DFT results

Q: What does mBEEF give for SrPt₃Al₂ (P6/mmm)?
A: The near-Fermi-level density of states (DOS, window half-width ≈ 0.2 eV) is 0.274 states/eV per atom.

Task: estimate the hybrid DFT (HSE06) result for BaZnGa (C2/m) (remark: doubtful: it relaxed to a cell whose proportions differ from the given one's by over 8%).
Answer: near-Fermi-level density of states (DOS, window half-width ≈ 0.2 eV) 0.527 states/eV per atom

Task: estimate the r²SCAN+SOC result for Nb₈Ag (I4/mmm) (-1% equibiaxial strain in (001)).
Answer: near-Fermi-level density of states (DOS, window half-width ≈ 0.2 eV) 0.924 states/eV per atom

Q: What does DFT (PBEsol) give for BaCd2Sb (P4mm) (on the lattice of BaIn2Sb)?
A: The near-Fermi-level density of states (DOS, window half-width ≈ 0.2 eV) is 0.529 states/eV per atom, the average Fermi velocity is 4.273 10⁵ m/s, the Drude plasma energy ħω_p averaged over directions is 3.211 eV, the in-plane Drude plasma frequency is 3.305 eV, the Drude ħω_p (c-axis component) is 3.012 eV and the direction-averaged ρλ is 26.10 10⁻¹⁶ Ω m².